Calculated properties

- clean Ru(0001), band of the symmetric C-H stretch of CH3 bonded to C (one mode per cell) at the reacting site before the step Et* → CH2=CH2* + H* (earlier: Et is adsorbed alone), A_cell = 1.0 nm²: DFT-PBEsol mean length of the bonds involved in the stretch 1.105 angstrom
- clean (0001) face of α-phase Al2O3, band of the antisymmetric deformation of CH3 bonded to Si (the higher in wavenumber of 2 such; one mode per cell) at the reacting site after the step SiMe3Cl → SiMe3* + Cl*, A_cell = 1.4 nm²: r²SCAN+rVV10 (remark: such values missed their lab check in r2SCAN+rVV10; other bonds also changed, which the equation doesn't show; the product may have lower forms) harmonic vibrational wavenumber ν̃ 1501 cm⁻¹, harmonic frequency of the deuterated isotopologue (D replacing H) 1080 cm⁻¹
- interstitial oxygen in amorphous indium zinc oxide (In:Zn = 1:1), at a site where it rests at charge 0 as a peroxide ion, with O bonded to Zn at 1.99 Å, Zn at 2.16 Å, In at 2.21 Å, and O bonded to Zn at 2.12 Å, Zn at 2.19 Å, In at 2.30 Å, Fermi level at the conduction band minimum, against ½O2: DFT-HSE06 (remark: a learned potential made the glass; not checked against measurements, and a related check on crystals missed; a single hole may be bound too weakly; one site in one model; includes a lasting rearrangement of the glass) ΔEf (charge -1) 0.60 eV
- AlN(10-10), with one NH2 on each top Al and one H on each top N, band of the bend of NH bonded to Al and Hf (mixed with the Al-N stretch of NH2 bonded to Al; the higher in wavenumber of 2 such; one mode per cell) at the reacting site after the step N-H* + N-Hf(NH2)3* → (N)2Hf(NH2)2* + NH3 (earlier: HfCl4 binds at N-H and loses Cl as HCl, then NH3 replaces the grafted group's Cl with NH2, releasing HCl (three times)), 0.9 nm² cell: DFT-PBEsol (remark: the product may have lower forms) harmonic vibrational wavenumber ν̃ 690 cm⁻¹
- Ga-Zn-O in the amorphous phase (Ga:Zn at. ratio 5:1), O atom (neighbours Ga at 1.85 Å (which has 4 O), Ga at 1.85 Å (4 O), Zn at 1.99 Å (5 O)), non-defective cell, melt-quench realization 6, spectrum broadened by 1 eV, photon energies calibrated using the experimental ZnO peak: LAK with a full core hole on r²SCAN geometries (remark: such values missed their lab check; a learned potential made the glass) oxygen K-edge XAS onset (0.25 Mb cross-section threshold) 532.71 eV, center of gravity of the O K-edge absorption from 528 to 548 eV 538.80 eV, O K-edge NEXAFS peak position (1st of 3) 534.3 eV, hν at the 2nd of 3 O K-edge absorption maxima 538.3 eV, O K-edge absorption peak energy (3rd of 3 peaks) 544.7 eV
- neutral Zr–O bond hydrolysis in Zr(OH)F2–OZr(OH)3 (ZrO2 cluster model) in water, hydrolyzed in pure water, 3 more waters included explicitly: PBE0-D3(BJ)/SMD//B3LYP-D4 (remark: this method missed its lab check; the change with temperature is unreliable; the metal has fewer neighbors than in many solids, so may react far more easily than its film; the metal may hold too few waters; ωB97M-V's barriers on metals are below measured ones; forms with a further bridge, which can be much lower, were left out) log10 of the Eyring rate constant per bond (s⁻¹) in pure water at 80 °C 6.0, log10 of the Eyring rate constant per bond (s⁻¹) in pure water at 160 °C 7.1
- aqueous complexation reaction [Ce(H2PO4)(H2O)8]³⁺ + H2PO4⁻ = [Ce(H2PO4)2(H2O)7]²⁺ + H2O, ligand, in any protonation state: phosphate: ωB97M-V/SMD//B3LYP-D4 with 12 explicit outer waters (remark: this method missed its lab check; the method's mean absolute error on like measurements is 2.5 log units) log stability constant (log₁₀ K) at 25 °C 6.5, standard free energy of reaction (ΔG°_r, 25 °C) -37.3 kJ/mol
- a Si dangling bond (backed by two N and one O) near the interface of Si4O5N2 on Si(001), 1.9 Å into the amorphous Si4O5N2 from interface 1, total charge 0, reaction: Si-F + H2O → Si-OH + HF: HISS + transition-state theory with a kT/h prefactor (remark: one path at one site in one model; not checked against measurements) order of magnitude, log10(k/s⁻¹), of the forward rate with zero-point vibrational energy correction at 125 °C -12.1, order of magnitude, log10(k/s⁻¹), of the forward rate with zero-point vibrational energy correction at 400 °C -1.6, log10 kr (s⁻¹, ZPE-corrected, T = 125 °C) -8.7, log10 kr (s⁻¹, ZPE-corrected, T = 400 °C) 0.4